Within TM, Rb2K2BeP2 (R-3m) is found to have a hole mass (harmonic mean over directions) of 1.876 m_e.

Within LDA, monoclinic Rb2KTlCl4 (P2/m) (remark: doubtful) is found to have a hole mass (harmonic mean over directions) of 1.397 m_e.

Within PBEsol, rhombohedral KCd2BO3BrCl (R3) is found to have a hole mass (harmonic mean over directions) of 2.145 m_e, a shear modulus (Hill average) of 8.36 GPa, a Young's modulus (Hill average) of 22.39 GPa, an elastic constant C11 of 55.96 GPa and an elastic constant C12 of 23.16 GPa.

rhombohedral YAuO2 (R-3m) was studied in PBEsol, where its hole mass (harmonic mean over directions) equals 0.515 m_e, its shear modulus (Hill average) equals 28.70 GPa, its Young's modulus (Hill average) equals 80.02 GPa, its elastic constant C11 equals 177.0 GPa and its elastic constant C12 equals 68.41 GPa.

orthorhombic Ca3CdO4 (Pmmm) was studied in vdW-DF2, where its hole mass (harmonic mean over directions) equals 1.194 m_e.

Within r2SCAN+D3(BJ), monoclinic Sr2Ca4TeS5 (C2) is found to have a hole mass (harmonic mean over directions) of 0.573 m_e.

monoclinic GaAlS2Se (Cm) was studied in r2SCAN, where its hole mass (harmonic mean over directions) equals 1.051 m_e.

tetragonal CsNa2SbO4 (I-42m) was studied in r2SCAN (remark: doubtful), where its hole mass (harmonic mean over directions) equals 1.866 m_e.

Within r2SCAN, triclinic CuAgZnSiSTe3 (P1) (remark: doubtful) is found to have a hole mass (harmonic mean over directions) of 0.273 m_e.

Within BLYP, monoclinic PBiO5 (C2/c) is found to have a hole mass (harmonic mean over directions) of 2.320 m_e.

Within PBEsol, MgSb2O6 (C2/m) (remark: doubtful) is found to have a hole mass (harmonic mean over directions) of 3.816 m_e.

Within r2SCAN+rVV10, monoclinic calcium metaplumbate (C2/m) is found to have a hole mass (harmonic mean over directions) of 2.213 m_e.

Within PBEsol+U, monoclinic CrGaNb2O8 (C2/m) (remark: doubtful) is found to have a hole mass (harmonic mean over directions) of 3.374 m_e.

rhombohedral Cd2Mg5O7 (R3m) was studied in PBEsol, where its hole mass (harmonic mean over directions) equals 1.165 m_e, its shear modulus (Hill average) equals 33.66 GPa, its Young's modulus (Hill average) equals 91.78 GPa, its elastic constant C11 equals 166.3 GPa and its elastic constant C12 equals 80.97 GPa.

Within PBEsol, rhombohedral Co4P4Se3S (R3) is found to have a hole mass (harmonic mean over directions) of 0.424 m_e, a shear modulus (Hill average) of 123.6 GPa, a Young's modulus (Hill average) of 296.3 GPa, a highest zone-centre vibration of the computed cell of 420.5 cm⁻¹, an energy of mixing from CoPS and CoPSe in the P213 structure of 11.52 meV/atom and a Poisson's ratio (Hill average) of 0.199.

triclinic Si3GeS4Se4 (P1) was studied in PBEsol, where its hole mass (harmonic mean over directions) equals 0.796 m_e, its shear modulus (Hill average) equals 15.76 GPa, its Young's modulus (Hill average) equals 38.53 GPa, its highest zone-centre vibration of the computed cell equals 517.7 cm⁻¹, its energy of mixing from GeSSe and SiSSe in the Cc structure equals -1.861 meV/atom and its Poisson's ratio (Hill average) equals 0.223.

monoclinic SrN3I (P2_1/m) was studied in BEEF-vdW (remark: doubtful), where its hole mass (harmonic mean over directions) equals 0.955 m_e.

Within LDA, monoclinic GaAlS3 (Cc) is found to have a hole mass (harmonic mean over directions) of 1.364 m_e.

Within PBEsol, rhombohedral K2BaSnI6 (R3) (remark: doubtful) is found to have a hole mass (harmonic mean over directions) of 1.617 m_e.

trigonal Ba5V4O15 (P-3m1) was studied in PBEsol, where its hole mass (harmonic mean over directions) equals 1.241 m_e, its shear modulus (Hill average) equals 39.79 GPa, its Young's modulus (Hill average) equals 106.8 GPa, its elastic constant C11 equals 220.4 GPa and its elastic constant C12 equals 83.05 GPa.

tetragonal titanium orthosilicate (I-4m2) was studied in r2SCAN (remark: doubtful), where its hole mass (harmonic mean over directions) equals 1.643 m_e.

Within r2SCAN, triclinic Ca2Al7GaO14 (P1) (remark: doubtful) is found to have a hole mass (harmonic mean over directions) of 1.751 m_e.

Within r2SCAN, trigonal RbAgSnCl6 (P312) (remark: doubtful) is found to have a hole mass (harmonic mean over directions) of 5.037 m_e.

orthorhombic ScLuTe3 (Cmc2_1) was studied in r2SCAN+D3(BJ), where its hole mass (harmonic mean over directions) equals 0.377 m_e.